First-principles data

crystal & case & functional & remark & interaction energy (1.2 Å apart) [eV] & interaction energy (1.4 Å apart) [eV] \\
\hline
isolated neutral Si–Re atom pair & lowest electronic state found, relative to the separated-atom limit & scalar-relativistic CCSD(T) & not checked against measurements; lacks spin-orbit coupling, which matters here; less sure, as one determinant describes the pair poorly & 48.13 & 18.88 \\